{"compound": "amorphous SiO₂ slab bearing 4.1 OH per square nanometer of surface", "system": "band of the Hf-O stretch of OH bonded to Hf (one mode per cell) at the reacting site after the step (O)2Hf(NEtMe)2* + H2O → (O)2Hf(NEtMe)(OH)* + HNEtMe (earlier: Hf(NEtMe)4 binds at O-H and loses NEtMe as HNEtMe, then the grafted group loses NEtMe as HNEtMe to another O-H), 1.5 nm² cell", "method": "GGA-PBEsol", "remark": "one small patch, and a learned potential made the glass; the product may have lower forms", "average bond length for the stretching mode [Å]": 1.924}